Simulation summary

According to r2SCAN meta-GGA, V₄C₂PS [#187] has a heat of formation of -0.84 eV per atom.

At the rev-vdW-DF2 level, Sr₂Cu intermetallic [#62] (remark: doubtful: it includes the strain energy of another functional's geometry) shows a heat of formation of -0.08 eV per atom.

According to PBEsol+D3, the lead cadmium tin sulfide PbCdSnS₃ [#156] (remark: doubtful: it includes the strain energy of another functional's geometry) has a heat of formation of -0.66 eV per atom.

At the MS-B86bl level, ordered In₀.₇₅Al₀.₂₅Sb [#160] shows a heat of formation of -0.11 eV per atom.

At the PET-MAD-S 1.6 (machine-learned potential) level, Hf₄TiW intermetallic [#38] shows a heat of formation of 0.11 eV per atom.

At the DFT (PBEsol) level, MgCd4BeS3Te3 [Cm] shows a heat of formation of -0.59 eV per atom.

According to r2SCAN-L, Nb₂TaW₆ intermetallic [#12] (remark: doubtful: it includes the strain energy of another functional's geometry) has a heat of formation of -0.07 eV per atom.

According to DFT (PBEsol), Rb₂P₂MnS₆ [#14] has a heat of formation of -0.73 eV per atom.

According to MS2, BaSb₂Ga₂O₇ [#155] (remark: doubtful: it includes the strain energy of another functional's geometry) has a heat of formation of -2.01 eV per atom.

According to DFT (PBEsol), CsRbHCl [#160] has a heat of formation of -1.08 eV per atom.

According to r2SCAN+SOC, Pt2CuAl [I4/mmm] has a heat of formation of -0.73 eV per atom.

According to r2SCAN meta-GGA, the zirconium titanium sulfide Zr₂TiS₆ [#12] (remark: doubtful: it includes the strain energy of another functional's geometry) has a heat of formation of -1.69 eV per atom.

According to r2SCAN meta-GGA, La3Rh2Ga3 [P-62m] (remark: doubtful: this method may have relaxed the cell to another structure than the given one) has a heat of formation of -0.71 eV per atom.

According to rSCAN, eulytite (Bi₄Si₃O₁₂) (remark: doubtful: it includes the strain energy of another functional's geometry) has a heat of formation of -2.24 eV per atom.

At the PET-OMAD-S (machine-learned potential) level, YLu₂Au₅ intermetallic [#38] shows a heat of formation of -0.77 eV per atom.

According to PET-OMAD-S (machine-learned potential), Ga₄Al₄N₇As [#8] has a heat of formation of -0.77 eV per atom.

At the rVV10 level, ordered In₀.₈₇₅Ga₀.₁₂₅Se [#8] shows a heat of formation of -0.48 eV per atom.

At the DFT (PBEsol) level, InAl₄P₄As [#160] shows a heat of formation of -0.46 eV per atom.

At the r2SCAN+D4 level, Tl₃OAt [#194] shows a heat of formation of -0.74 eV per atom.

According to DFT (PBEsol), SrCaGe [F-43m] has a heat of formation of -0.55 eV per atom.

At the SevenNet-0 (machine-learned potential) level, MgZn2F6 [P-31m] shows a heat of formation of -2.65 eV per atom.

According to DFT (PBEsol), Au₂Ag₃Cu₂ intermetallic [#65] has a heat of formation of -0.01 eV per atom.

According to r2SCAN meta-GGA, Sc₂HfNiCu₂Al₃ [#38] has a heat of formation of -0.55 eV per atom.

At the r2SCAN meta-GGA level, wurtz-stannite AgCd₂GaSe₄ shows a heat of formation of -0.64 eV per atom.